Simulation summary

[HSE06] hexagonal La2O3 [P-3m1], interstitial O, charge +1, spin 1/2, about Ci symmetry, nucleus: O with 1 O at 1.32 Å and 3 La at 2.55 to 2.60 Å, part of the defect and with the most spin, mean of 2 alike (remark: this charge is never the stable one): isotropic ¹⁷O HFCC = -38.1 MHz, anisotropic ¹⁷O hyperfine coupling constant b (A∥ = a + 2b) = -77.6 MHz, Voronoi spin population of the atom = 0.430 electrons, s-orbital spin population in the atom's PAW sphere = 0.007 electrons, local p-channel spin population (PAW-sphere projection) = 0.365 electrons